Computed values

Q: What does r2SCAN give for WIr2Ga (P4/mmm) (on the lattice of TaIr2Ga)?
A: The theoretical bandgap is 0.0 eV.

Q: What does HSE06 give for TiGeO4 (I-4m2, #119) (-2% biaxial strain parallel to (001))?
A: The theoretical bandgap is 4.3 eV.